Relaxed structures from a DFT study of these cases:
- an O vacancy with added F near the interface of orthorhombic HfO2(100) on amorphous SiO2
- an O vacancy near the interface of orthorhombic HfO2(100) on amorphous SiO2

They can include metastable forms and reference structures, such as a clean host or a free molecule. Learned potentials proposed many of the starting structures, and made any amorphous part.

A periodic cell (FHf50O174Si37, net moment 1 μB), relaxed in r2SCAN:
262
Lattice="11.2608 0 0 0.0512 11.2991 0 0 0 25.829" pbc="T T T"
O 11.162 10.226 0.019
O 6.71 1.075 0.138
O 2.91 6.008 0.149
O 4.965 7.642 0.233
O 9.279 1.881 0.277
O 0.389 6.755 0.278
O 7.272 8.85 0.284
O 4.888 4.145 0.404
O 2.454 10.899 0.361
Hf 9.098 4.094 0.933
Hf 2.411 1.829 0.962
Hf 1.123 4.964 0.984
Hf 3.553 9.268 1.056
Hf 11.262 8.561 1.15
Hf 5.887 2.784 1.337
Hf 4.631 5.862 1.297
Hf 6.808 10.69 1.258
Hf 10.43 0.604 1.437
Hf 8.224 7.354 1.364
O 4.233 1.594 1.794
O 10.883 3.669 1.842
O 8.759 10.7 1.751
O 6.581 6.17 1.851
O 1.86 8.406 1.868
O 7.674 3.308 2.403
O 5.32 10.036 2.393
O 0.948 1.074 2.459
O 2.023 3.366 2.461
O 9.901 7.89 2.513
O 3.183 5.546 2.632
O 8.878 5.568 2.556
O 4.157 7.857 2.639
O 6.467 1.003 2.723
O 11.004 10.172 2.659
O 0.716 6.103 2.935
O 5.287 4.008 3.015
O 7.493 8.593 2.991
O 3.017 10.666 3.023
O 9.765 1.607 3.116
Hf 4.592 0.498 3.602
Hf 0.262 2.826 3.617
Hf 7.043 5.088 3.625
Hf 2.42 7.291 3.604
Hf 9.238 9.646 3.691
Hf 7.918 1.796 4.012
Hf 3.42 4.047 4.009
Hf 10.265 6.268 4.005
Hf 5.644 8.543 3.95
Hf 1.259 10.823 3.974
O 3.487 1.95 4.467
O 10.297 4.209 4.517
O 5.797 6.478 4.464
O 1.243 8.731 4.491
O 8.06 11.034 4.52
O 0.501 1.272 5.026
O 7.264 3.546 5.04
O 9.529 8.06 5.028
O 5.043 10.302 5.013
O 2.733 5.793 5.099
O 1.667 3.524 5.222
O 8.428 5.796 5.191
O 3.921 8.039 5.237
O 10.667 10.326 5.245
O 6.148 1.282 5.31
O 4.646 4.235 5.724
O 0.164 6.493 5.724
O 6.911 8.774 5.684
O 2.446 11.03 5.723
O 9.116 2.006 5.759
Hf 2.287 1.782 6.272
Hf 9.058 4.061 6.278
Hf 4.545 6.311 6.263
Hf 0.066 8.587 6.251
Hf 6.814 10.839 6.269
Hf 10.316 0.616 6.601
Hf 8.078 7.384 6.578
Hf 3.63 9.625 6.603
Hf 5.823 2.855 6.654
Hf 1.348 5.1 6.651
O 6.387 6.189 7.103
O 1.903 8.496 7.122
O 4.098 1.718 7.187
O 10.884 3.939 7.164
O 8.629 10.772 7.156
O 0.822 1.12 7.599
O 9.852 7.918 7.62
O 5.383 10.19 7.643
O 7.595 3.413 7.702
O 3.135 5.627 7.678
O 8.739 5.648 7.814
O 4.254 7.927 7.844
O 10.989 10.159 7.804
O 1.97 3.364 7.926
O 6.481 1.141 7.956
O 0.752 6.221 8.346
O 7.485 8.506 8.333
O 9.722 1.72 8.424
O 5.22 3.919 8.428
O 3.052 10.755 8.376
Hf 4.702 0.628 8.949
Hf 0.165 2.861 8.936
Hf 6.905 5.186 8.894
Hf 2.486 7.386 8.864
Hf 9.173 9.694 8.86
Hf 1.203 10.78 9.144
Hf 10.154 6.389 9.165
Hf 7.881 1.903 9.335
Hf 3.399 4.009 9.345
Hf 5.666 8.657 9.282
O 1.195 8.718 9.646
O 5.653 6.555 9.681
O 10.259 4.317 9.817
O 8.197 11.195 9.931
O 3.479 1.931 9.98
O 0.583 1.209 10.124
O 2.698 5.8 10.248
O 9.545 8.127 10.213
O 5.112 10.418 10.242
O 10.641 10.33 10.337
O 7.248 3.69 10.395
O 8.355 5.944 10.368
O 3.851 8.153 10.525
O 6.131 1.441 10.617
O 1.568 3.517 10.623
O 11.236 6.527 11.012
O 6.946 8.905 10.958
O 9.09 2.187 11.139
O 4.608 4.271 11.056
O 2.223 10.807 11.115
Hf 4.422 6.366 11.438
Hf 0.11 8.625 11.418
Hf 2.128 1.554 11.515
Hf 8.989 4.25 11.468
Hf 9.952 0.409 11.662
Hf 6.69 10.915 11.652
Hf 8.19 7.526 11.82
Hf 1.2 5.241 11.855
Hf 5.873 3.032 12.111
O 6.344 6.313 12.149
O 1.798 8.194 12.287
Hf 3.319 9.463 12.278
O 10.773 3.968 12.528
O 8.43 11.032 12.558
O 0.246 1.476 12.658
O 2.978 5.784 12.83
O 3.446 1.003 12.934
O 8.754 5.781 12.945
O 9.848 8.161 12.867
O 10.971 10.281 12.904
O 6.059 1.25 13.132
O 5.143 10.339 13.055
O 7.457 3.77 13.215
O 4.592 7.693 13.169
O 1.845 3.281 13.268
Si 0.23 2.869 13.461
O 7.265 8.227 13.534
O 4.505 3.414 13.581
Si 6.079 7.178 13.566
Si 4.751 0.491 13.763
O 0.766 5.846 13.773
Si 10.3 9.266 13.991
Si 7.823 5.122 14.124
O 2.693 9.848 14.15
Si 2.247 6.117 14.32
Si 3.126 3.498 14.375
O 6.488 5.964 14.614
O 0.293 8.707 14.829
O 10.923 2.722 14.932
O 9.176 9.648 15.093
O 2.844 4.87 15.18
O 2.516 7.434 15.196
Si 1.865 8.928 15.17
O 4.686 0.634 15.393
O 2.776 2.306 15.425
O 8.764 4.972 15.429
O 0.362 0.431 16.047
Si 3.999 1.785 16.342
Si 11.104 1.928 16.337
O 9.408 7.395 16.439
O 4.93 3.125 16.477
Si 9.168 8.999 16.594
Si 9.446 5.798 16.656
O 1.787 9.589 16.671
O 10.958 5.253 16.921
O 9.683 1.797 17.071
O 7.374 2.834 17.144
Si 0.561 10.53 17.155
O 0.771 2.859 17.282
O 7.75 9.244 17.377
O 10.418 9.714 17.375
Si 5.981 3.479 17.647
O 3.567 1.389 17.864
Si 8.419 1.991 18.023
Si 0.307 4.219 18.006
O 6.133 5.037 18.041
O 8.683 5.421 18.018
O 0.848 0.039 18.521
O 7.846 0.572 18.573
Si 7.097 8.879 18.843
O 1.48 4.803 18.915
Si 7.362 5.723 18.874
O 5.511 2.684 18.97
O 7.214 7.299 18.991
F 10.473 3.859 19.086
O 5.532 9.174 19.245
Si 4.17 1.86 19.322
O 8.645 2.639 19.513
O 1.71 7.205 19.731
O 7.979 9.674 19.953
Si 0.331 11.049 20.005
Si 8.445 11.22 19.976
O 9.978 0.033 20.06
O 4.601 0.56 20.15
O 0.602 9.496 20.25
Si 1.609 5.687 20.253
O 3.271 2.745 20.376
O 7.512 5.153 20.364
Si 1.719 8.468 20.733
Si 4.829 8.97 20.713
O 3.209 9.096 20.67
O 2.969 5.273 20.992
O 0.998 0.646 21.126
O 7.806 0.71 21.238
O 5.258 4.158 21.219
O 0.449 5.624 21.414
O 5.265 7.549 21.364
Si 3.704 3.923 21.45
Si 6.73 4.6 21.653
Si 4.716 0.301 21.752
O 5.326 10.089 21.79
O 7.492 3.287 22.196
O 1.185 8 22.193
O 3.273 0.438 22.412
Si 7.271 1.701 22.37
O 5.691 1.352 22.504
Si 1.708 0.745 22.561
Si 0.569 6.585 22.74
O 6.557 5.762 22.776
Si 5.537 7.018 22.873
O 3.459 3.694 23.042
O 1.445 2.211 23.189
O 10.445 6.633 23.581
O 4.158 6.671 23.628
O 1.205 10.94 23.628
O 8.079 1.36 23.742
O 1.696 6.126 23.794
O 6.254 8.187 23.758
Si 2.594 2.883 24.153
Si 2.868 6.918 24.613
O 3.37 1.748 24.979
O 2.683 8.45 25.108
Si 7.911 1.902 25.231
Si 10.2 6.388 25.195
Si 5.904 8.668 25.238
Si 1.144 11.077 25.221
O 1.937 3.581 25.524
O 10.682 4.752 25.51
O 7.433 3.407 25.586
O 5.22 10.093 25.602
O 0.6 1.241 25.767
O 8.638 5.858 25.763
O 9.681 7.94 25.765

A periodic cell (FHf50O174Si37, net moment 1 μB), relaxed in r2SCAN:
262
Lattice="11.2608 0 0 0.0512 11.2991 0 0 0 25.829" pbc="T T T"
O 2.892 6.038 0.04
O 9.681 7.988 0.056
O 11.258 10.185 0.134
O 6.722 1.106 0.159
O 5.019 7.651 0.225
O 9.297 1.903 0.279
O 0.417 6.807 0.257
O 7.292 8.877 0.279
O 4.848 4.132 0.425
O 2.558 10.979 0.575
Hf 9.1 4.146 0.943
Hf 2.435 1.884 0.972
Hf 1.128 5.015 0.975
Hf 3.627 9.3 1.135
Hf 4.611 5.886 1.242
Hf 11.28 8.531 1.268
Hf 6.824 10.713 1.265
Hf 5.893 2.802 1.365
Hf 8.197 7.379 1.405
Hf 10.437 0.608 1.455
O 4.241 1.611 1.82
O 10.892 3.717 1.84
O 8.77 10.713 1.767
O 6.557 6.153 1.859
O 1.91 8.434 1.899
O 7.683 3.324 2.421
O 5.341 10.058 2.415
O 0.963 1.089 2.485
O 2.023 3.388 2.461
O 3.155 5.562 2.573
O 8.868 5.586 2.566
O 4.197 7.846 2.65
O 9.871 7.898 2.588
O 6.479 1.02 2.729
O 10.997 10.189 2.713
O 0.699 6.17 2.918
O 5.285 4.001 3.042
O 7.48 8.611 3.01
O 9.773 1.63 3.117
O 3.053 10.646 3.126
Hf 4.612 0.52 3.636
Hf 0.264 2.836 3.615
Hf 7.033 5.093 3.634
Hf 2.439 7.308 3.615
Hf 9.238 9.656 3.73
Hf 7.924 1.81 4.018
Hf 3.417 4.059 3.992
Hf 10.257 6.278 4.026
Hf 5.649 8.554 3.98
Hf 1.27 10.835 4
O 3.48 1.963 4.476
O 10.296 4.214 4.52
O 5.801 6.486 4.483
O 1.237 8.728 4.502
O 8.056 11.049 4.535
O 0.496 1.283 5.039
O 7.262 3.548 5.049
O 5.05 10.307 5.043
O 2.741 5.79 5.075
O 9.522 8.065 5.065
O 1.662 3.531 5.211
O 8.427 5.795 5.198
O 3.913 8.041 5.237
O 6.133 1.286 5.3
O 10.668 10.326 5.264
O 4.638 4.231 5.724
O 0.169 6.489 5.726
O 6.916 8.775 5.701
O 9.113 2.003 5.765
O 2.435 11.031 5.76
Hf 2.284 1.788 6.277
Hf 9.057 4.056 6.282
Hf 4.549 6.305 6.263
Hf 0.067 8.584 6.263
Hf 6.814 10.848 6.282
Hf 10.315 0.612 6.608
Hf 1.344 5.09 6.643
Hf 8.076 7.376 6.592
Hf 3.631 9.622 6.613
Hf 5.816 2.854 6.651
O 6.388 6.169 7.104
O 1.907 8.486 7.126
O 4.099 1.704 7.194
O 10.884 3.925 7.165
O 8.632 10.754 7.162
O 0.824 1.106 7.598
O 9.858 7.896 7.633
O 7.594 3.396 7.699
O 3.129 5.613 7.659
O 5.392 10.171 7.66
O 8.739 5.628 7.818
O 4.258 7.909 7.835
O 10.99 10.141 7.799
O 6.488 1.12 7.935
O 1.972 3.346 7.91
O 0.749 6.196 8.343
O 7.486 8.479 8.341
O 9.725 1.702 8.425
O 5.221 3.904 8.42
O 3.063 10.732 8.384
Hf 4.714 0.603 8.949
Hf 0.174 2.836 8.933
Hf 6.907 5.164 8.895
Hf 2.488 7.358 8.855
Hf 9.18 9.663 8.857
Hf 1.207 10.75 9.132
Hf 10.156 6.36 9.171
Hf 7.883 1.879 9.32
Hf 3.4 3.978 9.332
Hf 5.663 8.631 9.282
O 1.19 8.683 9.634
O 5.646 6.532 9.668
O 10.268 4.286 9.831
O 8.2 11.165 9.925
O 3.49 1.906 9.98
O 0.594 1.177 10.1
O 2.691 5.762 10.226
O 9.54 8.094 10.215
O 10.645 10.296 10.318
O 5.094 10.385 10.258
O 7.25 3.656 10.378
O 8.359 5.904 10.373
O 3.839 8.122 10.506
O 6.13 1.402 10.576
O 1.569 3.474 10.601
O 4.61 4.246 11.03
O 11.243 6.493 11.01
O 6.942 8.866 10.957
O 9.074 2.146 11.133
O 2.212 10.765 11.094
Hf 4.408 6.332 11.416
Hf 0.122 8.59 11.405
Hf 2.132 1.506 11.506
Hf 8.988 4.203 11.478
Hf 9.944 0.369 11.637
Hf 6.7 10.876 11.638
Hf 1.179 5.173 11.834
Hf 8.184 7.48 11.817
Hf 5.862 2.981 12.063
O 6.332 6.282 12.123
O 1.806 8.18 12.287
Hf 3.34 9.447 12.251
O 10.768 3.891 12.543
O 8.438 10.97 12.545
O 0.256 1.411 12.598
O 2.965 5.717 12.79
O 3.454 0.896 12.917
O 9.856 8.095 12.852
O 10.966 10.227 12.868
O 8.726 5.728 12.955
O 6.069 1.197 13.081
O 4.572 7.653 13.138
O 5.177 10.275 13.061
O 1.861 3.191 13.234
O 7.422 3.718 13.173
Si 0.241 2.775 13.46
O 4.498 3.331 13.533
Si 6.055 7.137 13.543
O 7.254 8.17 13.535
Si 4.78 0.435 13.747
O 0.76 5.772 13.753
Si 10.271 9.229 13.949
Si 7.757 5.06 14.1
O 2.724 9.786 14.142
Si 3.129 3.415 14.346
Si 2.246 6.02 14.284
O 6.42 5.906 14.58
O 0.272 8.703 14.827
O 11.033 2.542 14.928
O 9.117 9.617 15.014
O 2.863 4.792 15.141
O 2.519 7.341 15.144
Si 1.889 8.825 15.103
O 4.761 0.61 15.373
O 2.832 2.244 15.427
O 8.641 4.863 15.428
O 0.159 0.091 15.527
O 9.265 7.317 16.211
Si 11.115 1.618 16.324
Si 4.096 1.779 16.319
O 5.038 3.117 16.425
Si 9.018 8.895 16.474
Si 9.314 5.754 16.611
O 1.76 9.425 16.633
O 9.522 1.502 16.679
Si 0.384 10.249 16.779
O 10.765 5.135 16.94
O 0.6 2.785 17.22
O 7.476 3.115 17.217
O 7.622 9.17 17.282
O 10.309 9.501 17.289
O 0.561 0.395 17.516
Si 6.006 3.618 17.625
O 3.674 1.403 17.838
Si 8.675 2.239 17.827
Si 11.064 3.93 18.007
O 6.044 5.209 17.978
O 8.583 5.613 18.029
O 9.715 3.214 18.612
O 7.933 1.129 18.738
Si 7.012 8.956 18.801
Si 7.258 5.844 18.883
O 5.505 2.872 18.965
O 0.646 4.524 19.231
O 7.227 7.415 19.177
O 5.426 9.156 19.172
Si 4.224 1.944 19.286
F 1.18 1.083 19.627
O 1.246 7.11 19.562
O 0.858 9.778 19.687
O 10.01 0.083 19.802
O 7.846 9.959 19.756
Si 8.41 0.142 19.911
O 4.745 0.658 20.092
Si 0.326 11.219 20.198
O 3.253 2.775 20.302
O 7.364 5.09 20.299
Si 1.152 5.634 20.253
Si 1.505 8.472 20.407
O 3.095 8.75 20.472
Si 4.696 8.858 20.613
O 2.614 5.245 20.81
O 5.015 4.417 21.248
O 7.955 0.774 21.31
O 5.275 7.521 21.321
Si 3.478 4.008 21.36
Si 6.554 4.638 21.616
O 0.183 5.747 21.552
Si 4.614 0.276 21.658
O 5.04 10.014 21.702
O 0.431 0.103 21.772
O 0.767 8.262 21.855
O 3.091 0.509 22.096
O 7.222 3.259 22.113
Si 7.189 1.676 22.384
O 5.654 1.162 22.532
Si 1.62 0.579 22.736
Si 0.394 6.89 22.689
O 6.557 5.792 22.765
O 3.177 3.743 22.944
Si 5.542 7.059 22.853
O 1.318 2.072 23.268
O 1.654 6.594 23.636
O 4.163 6.741 23.616
O 10.35 6.857 23.644
O 6.255 8.246 23.726
O 8.035 1.46 23.752
O 1.6 10.762 23.892
Si 2.469 2.876 24.123
Si 2.875 7.066 24.584
O 3.343 1.804 24.945
Si 10.177 6.473 25.229
O 2.783 8.564 25.183
Si 5.927 8.7 25.225
Si 7.914 1.948 25.257
Si 1.274 11.019 25.41
O 1.859 3.604 25.501
O 10.665 4.833 25.506
O 7.433 3.448 25.626
O 5.25 10.121 25.623
O 0.641 1.197 25.81
O 8.617 5.913 25.777

A periodic cell (FHf50O174Si37, charge +1), relaxed in HSE06:
262
Lattice="11.2608 0 0 0.0512 11.2991 0 0 0 25.829" pbc="T T T"
O 6.735 1.103 0.15
O 2.868 6.045 0.06
O 9.671 7.992 0.065
O 11.237 10.2 0.135
O 4.992 7.667 0.238
O 9.299 1.907 0.277
O 0.396 6.811 0.266
O 7.278 8.873 0.28
O 4.874 4.155 0.416
O 2.529 10.979 0.51
Hf 9.096 4.143 0.935
Hf 2.422 1.873 0.964
Hf 1.112 5.014 0.965
Hf 3.613 9.325 1.134
Hf 4.61 5.894 1.242
Hf 5.9 2.808 1.347
Hf 11.276 8.543 1.264
Hf 6.828 10.712 1.26
Hf 8.194 7.387 1.414
Hf 10.436 0.611 1.45
O 4.242 1.63 1.809
O 10.884 3.741 1.848
O 8.771 10.72 1.778
O 6.547 6.183 1.874
O 1.901 8.458 1.91
O 7.679 3.341 2.409
O 5.342 10.076 2.415
O 0.956 1.102 2.475
O 2.021 3.401 2.454
O 3.172 5.579 2.589
O 8.858 5.603 2.576
O 9.872 7.913 2.594
O 6.484 1.034 2.723
O 4.186 7.879 2.666
O 10.999 10.199 2.72
O 0.707 6.191 2.922
O 5.292 4.015 3.031
O 7.485 8.639 3.012
O 9.779 1.649 3.111
O 3.052 10.687 3.092
Hf 4.618 0.535 3.621
Hf 0.267 2.847 3.607
Hf 7.03 5.106 3.63
Hf 2.435 7.317 3.612
Hf 9.241 9.668 3.731
Hf 7.934 1.823 4.011
Hf 3.426 4.071 3.986
Hf 10.26 6.291 4.024
Hf 5.651 8.569 3.98
Hf 1.278 10.848 3.997
O 3.503 1.984 4.481
O 10.315 4.239 4.526
O 5.816 6.511 4.493
O 1.264 8.756 4.523
O 8.083 11.075 4.55
O 0.519 1.296 5.033
O 7.286 3.564 5.042
O 5.065 10.328 5.04
O 2.758 5.808 5.081
O 9.541 8.084 5.078
O 1.678 3.548 5.208
O 8.441 5.816 5.209
O 6.158 1.304 5.303
O 3.937 8.059 5.263
O 10.685 10.342 5.277
O 4.664 4.259 5.713
O 0.186 6.521 5.725
O 6.939 8.804 5.704
O 2.463 11.056 5.75
O 9.139 2.029 5.761
Hf 2.303 1.804 6.265
Hf 9.076 4.076 6.275
Hf 4.566 6.32 6.259
Hf 0.081 8.603 6.264
Hf 6.836 10.864 6.277
Hf 10.328 0.631 6.607
Hf 5.834 2.875 6.638
Hf 1.358 5.114 6.632
Hf 8.095 7.403 6.594
Hf 3.648 9.646 6.616
O 6.404 6.221 7.116
O 4.119 1.743 7.205
O 10.905 3.96 7.165
O 1.913 8.54 7.157
O 8.646 10.791 7.195
O 0.835 1.136 7.592
O 7.609 3.429 7.688
O 3.138 5.647 7.658
O 9.872 7.934 7.661
O 5.407 10.202 7.662
O 8.755 5.668 7.828
O 11 10.172 7.828
O 6.507 1.15 7.937
O 1.995 3.376 7.897
O 4.263 7.95 7.869
O 0.766 6.24 8.341
O 9.75 1.741 8.425
O 5.247 3.957 8.4
O 7.513 8.525 8.358
O 3.082 10.777 8.388
Hf 4.735 0.624 8.937
Hf 0.197 2.868 8.915
Hf 6.928 5.197 8.879
Hf 2.492 7.394 8.853
Hf 9.205 9.69 8.879
Hf 1.229 10.774 9.138
Hf 10.174 6.403 9.18
Hf 7.909 1.903 9.302
Hf 3.426 4.018 9.303
Hf 5.693 8.659 9.287
O 5.677 6.576 9.679
O 1.231 8.721 9.695
O 10.297 4.34 9.818
O 3.548 1.947 10
O 8.261 11.202 9.976
O 0.645 1.212 10.095
O 2.738 5.803 10.214
O 7.281 3.678 10.341
O 9.567 8.142 10.278
O 5.138 10.413 10.263
O 8.387 5.948 10.391
O 10.687 10.333 10.375
O 6.171 1.418 10.566
O 1.609 3.512 10.559
O 3.861 8.166 10.569
O 4.649 4.292 11.011
O 0.043 6.575 11.004
O 6.977 8.889 10.986
O 9.095 2.177 11.134
O 2.252 10.798 11.101
Hf 4.468 6.367 11.414
Hf 2.174 1.533 11.481
Hf 8.994 4.238 11.455
Hf 0.149 8.643 11.451
Hf 6.729 10.897 11.644
Hf 9.931 0.406 11.662
Hf 1.227 5.214 11.758
Hf 8.225 7.513 11.864
Hf 5.867 2.982 12.005
O 6.388 6.342 12.133
Hf 3.385 9.493 12.258
O 10.823 3.957 12.424
O 1.801 8.316 12.432
O 0.266 1.458 12.606
O 8.461 10.965 12.595
O 2.984 5.769 12.746
O 3.47 0.893 12.914
O 8.755 5.732 12.982
O 9.931 8.122 12.978
O 10.967 10.3 12.983
O 6.084 1.216 13.068
O 7.42 3.736 13.09
O 5.207 10.301 13.07
O 1.916 3.225 13.167
O 4.609 7.665 13.17
Si 0.292 2.874 13.348
O 4.526 3.333 13.505
Si 6.093 7.163 13.566
O 7.293 8.194 13.584
Si 4.8 0.464 13.749
O 0.781 5.775 13.703
Si 10.249 9.313 14.027
Si 7.745 5.031 14.069
Si 2.262 6.02 14.225
Si 3.165 3.429 14.312
O 2.867 9.849 14.259
O 6.439 5.903 14.572
O 11.06 2.818 14.831
O 2.888 4.809 15.09
O 2.508 7.328 15.107
O 0.317 8.986 15.093
Si 2.087 8.857 15.181
O 9.168 9.582 15.201
O 4.77 0.656 15.371
O 2.82 2.275 15.393
O 8.569 4.657 15.401
O 0.489 0.492 15.893
O 9.012 7.108 15.985
Si 11.023 1.952 16.178
Si 4.056 1.792 16.317
O 9.467 1.73 16.522
O 4.966 3.144 16.469
Si 8.904 8.626 16.509
Si 9.171 5.607 16.569
O 1.875 9.188 16.796
Si 0.287 9.461 16.782
O 11.151 11.028 16.93
O 10.641 5.069 16.976
O 0.53 2.781 17.311
O 7.385 3.116 17.292
O 7.56 9.011 17.323
O 10.274 8.757 17.444
Si 5.913 3.606 17.693
O 3.617 1.377 17.821
Si 8.614 2.237 17.8
O 8.46 5.59 17.998
Si 10.962 3.926 18.101
O 5.941 5.186 18.082
O 7.988 1.001 18.61
O 9.631 3.167 18.666
Si 7.193 5.802 18.945
Si 6.959 8.878 18.859
O 5.438 2.794 18.997
F 1.091 0.835 19.094
O 5.37 9.062 19.185
Si 4.151 1.872 19.291
O 0.557 4.494 19.303
O 7.213 7.361 19.293
O 1.255 7.029 19.578
O 0.816 9.636 19.576
O 7.766 9.942 19.762
O 10.052 11.226 19.768
Si 8.416 0.089 19.865
Si 0.353 11.126 20
O 4.65 0.573 20.085
O 3.19 2.696 20.323
O 7.352 5.021 20.334
Si 1.142 5.581 20.307
Si 1.474 8.405 20.401
O 3.048 8.73 20.506
Si 4.648 8.8 20.637
O 2.611 5.168 20.797
O 8.028 0.834 21.227
O 5.01 4.31 21.257
O 5.208 7.463 21.349
Si 3.465 3.937 21.369
O 0.645 0.2 21.5
O 0.193 5.713 21.607
Si 4.639 0.222 21.666
Si 6.533 4.586 21.654
O 5.035 9.958 21.7
O 0.704 8.242 21.83
O 3.18 0.501 22.24
O 7.238 3.239 22.172
Si 7.249 1.647 22.364
O 5.735 1.09 22.469
Si 1.644 0.593 22.68
Si 0.368 6.892 22.711
O 6.509 5.754 22.781
Si 5.508 7.027 22.881
O 3.162 3.723 22.952
O 1.304 2.068 23.234
O 1.637 6.638 23.648
O 8.071 1.407 23.743
O 4.141 6.722 23.659
O 10.325 6.861 23.656
O 6.233 8.218 23.737
O 1.429 10.778 23.814
Si 2.438 2.863 24.121
Si 2.855 7.078 24.61
O 3.312 1.797 24.942
Si 7.928 1.934 25.239
Si 10.162 6.478 25.241
O 2.764 8.577 25.192
Si 5.912 8.697 25.23
Si 1.232 11.034 25.361
O 1.839 3.598 25.494
O 10.655 4.84 25.505
O 7.445 3.434 25.6
O 5.248 10.122 25.625
O 0.622 1.207 25.798
O 8.612 5.917 25.795
